Simulation summary

Calculations on a sheet of HfTiS2Se2 with DFT (PBEsol) yield a work function of 5.5 eV. Calculations on an isolated sheet of S1 Te1 Ti1 (uniaxial strain of +2% parallel to the shortest primitive vector) with DFT (PBE) (remark: doubtful) yield a work function of 5.0 eV. With AM05, we obtain for an isolated sheet of CoTe₂ (cobalt ditelluride) (biaxial in-plane strain ε = +2%) a work function of 4.8 eV. Calculations on an isolated sheet of Ga1 Sb1 Se3 with DFT (PBEsol) yield a work function of 5.2 eV. Calculations on an isolated sheet of Re1 S1 Se1 with DFT (PBE) yield a work function of 4.2 eV. With DFT-LDA, we obtain for an isolated sheet of Mo1 Nb2 S6 Se2 W1 (biaxial in-plane strain ε = -0.75%) (remark: doubtful) a work function of 6.0 eV. With DFT (PBE), we obtain for an isolated sheet of Br1 Ni1 S1 (uniaxial strain of +6% parallel to the shortest primitive vector) a work function of 5.4 eV. Calculations on an isolated sheet of FeS (ferrous sulfide) with DFT (PBEsol) yield a work function of 4.9 eV. With r2SCAN meta-GGA, we obtain for an isolated sheet of Nb2 Pd1 S6 a work function of 5.7 eV. Calculations on an isolated sheet of NiSe (nickel(II) selenide) (biaxial in-plane strain ε = +2%) with r2SCAN meta-GGA yield a work function of 4.8 eV. With HSE06 hybrid DFT, we obtain for an isolated sheet of HfTe₂ (hafnium ditelluride) (remark: doubtful: this k-mesh is coarse for a metal) a work function of 4.7 eV. Calculations on a sheet of TaWS4 (+4.5% uniaxial strain along a shortest lattice vector, other dimensions held) with PW91 yield a work function of 5.9 eV.